Computed values

At the r2SCAN+rVV10 with HSE06 band edges level, a LaVO4(010) [P21/c]/Ge(110) [Fd-3m] heterostructure shows a barrier height for holes going from the film to the substrate of -4.63 eV and a barrier height for electrons going from the substrate to the film of -0.180 eV.

At the r2SCAN+rVV10 with HSE06 band edges level, a BaGeO3(001) [P212121]/GaP(110) [F-43m] heterostructure shows a barrier height for holes going from the film to the substrate of -3.36 eV and a barrier height for electrons going from the substrate to the film of -0.0642 eV.

According to r2SCAN+rVV10 with HSE06 band edges, a CrI3(0001) [R-3]/MoTe2(0001) [P63/mmc] heterostructure has a barrier height for holes going from the film to the substrate of -0.702 eV and a barrier height for electrons going from the substrate to the film of -0.432 eV.

At the r2SCAN+rVV10 with HSE06 band edges level, Cmcm Sr2Ta2O7(010) on I4mm BaSrTi2O6(100) [perovskite (110)] shows a barrier height for holes going from the film to the substrate of -0.845 eV and a barrier height for electrons going from the substrate to the film of 0.207 eV.